Calculated properties

* Co14Ni [P42/mnm]: r2SCAN total magnetic moment per atom 1.78 μB per atom
* Cs2Mn3S4 [Ibam]: r2SCAN+rVV10 total magnetic moment per atom 0.00 μB per atom
* Ca2PdAl3 [Cm]: r2SCAN total magnetic moment per atom 0.00 μB per atom
* BeCdGe2As4 [I-4]: HSE06 total magnetic moment per atom 0.00 μB per atom
* vanadomalayaite (CaVSiO5): HSE06 total magnetic moment per atom 0.00 μB per atom
* SnSbTe3 [R3m]: r2SCAN+rVV10 total magnetic moment per atom 0.00 μB per atom
* Ag2InGaO4 [P-3m1]: HSE06 total magnetic moment per atom 0.00 μB per atom
* SiTeS [P21/c]: r2SCAN total magnetic moment per atom 0.00 μB per atom
* NbVMo2B4 [Amm2]: r2SCAN total magnetic moment per atom 0.00 μB per atom
* CdZnTe2 [I-42d]: HSE06 total magnetic moment per atom 0.00 μB per atom
* δ′-LiAl3: r2SCAN total magnetic moment per atom 0.00 μB per atom
* Sc4GaS3 [I4/mmm]: r2SCAN total magnetic moment per atom 0.00 μB per atom
* anatase titania: r2SCAN+U+rVV10 total magnetic moment per atom 0.00 μB per atom
* Pd3SnP16F48 [R3m]: r2SCAN+rVV10 (remark: the magnetic order is undecided) total magnetic moment per atom 0.03 μB per atom
* Li2ZnSnO4 [P2/m]: HSE06 total magnetic moment per atom 0.00 μB per atom
* BiInS2 [R-3m]: r2SCAN total magnetic moment per atom 0.00 μB per atom